Calculated properties

F7Mn2Rb3 (I4/mmm) was studied in r²SCAN+U, where its zz component of the Mn electric-field-gradient tensor in its principal axis system equals -0.83 ×10²¹ V/m², its EFG asymmetry parameter η at the Mn site equals 0.00, its magnitude of the Mn quadrupole coupling constant equals 6.62 MHz and its highest NQR transition frequency for Mn equals 1.98 MHz.
MgS (P42/mnm) was studied in r2SCAN meta-GGA, where its shortest Mg–S distance equals 2.43 Å.
Au2Cu6Ge (P2/m) was studied in r2SCAN meta-GGA, where its interband imaginary permittivity ε″ at 0.5 eV equals 104, its interband imaginary permittivity ε″ at 0.75 eV equals 78, its interband imaginary permittivity ε″ at 1 eV equals 46, its interband imaginary permittivity ε″ at 1.25 eV equals 34, its interband imaginary permittivity ε″ at 1.5 eV equals 22 and its interband imaginary permittivity ε″ at 2 eV equals 14.
Within r2SCAN meta-GGA, AsCHfTa (P63mc) is found to have an interband imaginary permittivity ε″ at 3 eV of 13 and an interband imaginary permittivity ε″ at 5 eV of 11.
Within r2SCAN meta-GGA, Ag3GaZn3 (P-1) is found to have a theoretical energy band gap of 0.00 eV.
Cu2La2Pd3 (Cmcm) was studied in r2SCAN meta-GGA, where its R(450 nm) equals 46 %, its R(550 nm) equals 48 %, its R(633 nm) equals 51 % and its R(650 nm) equals 52 %.
Within r2SCAN meta-GGA, Na3Li2AlF9 (P-3m1) is found to have a J_s of 0.073 T and a spin polarisation at the Fermi level of -100 %.
SrCdGeSe4 (Ama2) was studied in r²SCAN+rVV10, where its barycentre of the filled part of the Se 4p band referenced to the valence band edge E_v equals -1.95 eV.
Zr4ZnGaN2 (P-6m2) was studied in r2SCAN meta-GGA, where its shortest Zr–N distance equals 2.26 Å, its shortest Zr–Ga distance equals 2.92 Å and its shortest Zr–Zn distance equals 2.93 Å.
Ca2Ir4MgSn3 (P-4m2) was studied in r2SCAN meta-GGA, where its mean atoms-in-molecules (AIM) charge on Ca equals 1.46 e, its mean atoms-in-molecules (AIM) charge on Mg equals 1.57 e, its mean atoms-in-molecules (AIM) charge on Ir equals -1.44 e and its mean atoms-in-molecules (AIM) charge on Sn equals 0.43 e.
Within r²SCAN + spin-orbit coupling, K2Ge3Cl8 (C2/m) is found to have a spin splitting ΔE_VB of 0.00 meV, a valence-band spin-splitting coefficient α of 0.00 eV Å, a SOC-induced conduction-band spin splitting of 0.00 meV and a conduction-band spin-splitting coefficient α of 0.00 eV Å.
Within r2SCAN meta-GGA, AlIr4MgSc2 (P4/mmm) is found to have a 11 component of the elastic stiffness tensor in Voigt notation of 315 GPa, a 12 component of the elastic stiffness tensor in Voigt notation of 121 GPa, a 13 component of the elastic stiffness tensor in Voigt notation of 132 GPa, a 33 component of the elastic stiffness tensor in Voigt notation of 296 GPa, a 44 component of the elastic stiffness tensor in Voigt notation of 99.5 GPa and a 66 component of the elastic stiffness tensor in Voigt notation of 86.5 GPa.